* AlZn₂CuS₄ (space group #121): r²SCAN shear modulus of elasticity 36.9 GPa, Young modulus 96.3 GPa, Poisson coefficient 0.31, ρ_calc 3.83 g cm⁻³, bulk modulus (K) 83.0 GPa, universal anisotropy index A^U 0.86
* YKGe₂Br₈ (space group #2): r2SCAN+rVV10 energy above hull (E_hull) 57 meV atom⁻¹, energy of cohesion 3.39 eV atom⁻¹, ρ_calc 3.77 g cm⁻³
* Sn₄Pt₂La₃ (space group #12): r²SCAN shear modulus of elasticity 30.0 GPa, Young modulus 79.0 GPa, Poisson coefficient 0.32, ρ_calc 8.63 g cm⁻³, bulk modulus (K) 64.3 GPa, universal anisotropy index A^U 0.73
* CoTa (space group #194): r²SCAN absorption cross section per particle volume (C_abs/V) for a small sphere immersed in water, 400 to 700 nm 11 μm²/μm³, absorption cross section per particle volume (C_abs/V) for a small sphere immersed in water, 700 to 1350 nm 3.4 μm²/μm³
* CaBiO3 (space group R3): r²SCAN basal-plane hole effective mass 2.9 mₑ, c-axis hole effective mass 2.1 mₑ
* Rb2LiAlAs2 (space group Ibam): r2SCAN+SOC spin-orbit-induced spin splitting in the valence band 0.00 meV, α (VB spin splitting) 0.00 eV Å, conduction band spin-splitting energy 0.00 meV, spin-splitting strength α in the conduction band 0.00 eV Å
* RhZr₂Y (space group #71): r²SCAN Vzz at the Rh nucleus -2.72 ×10²¹ V/m², η of the EFG at Rh 0.90
* Ni₄ZrGe₂ (space group #136): r²SCAN Vzz at the Zr nucleus 1.87 ×10²¹ V/m², η of the EFG at Zr 0.38, modulus of the zirconium nuclear quadrupole coupling e²Qq/h 7.95 MHz, highest NQR transition frequency for Zr 2.32 MHz, Vzz at the Ni nucleus 0.58 ×10²¹ V/m², η of the EFG at Ni 0.23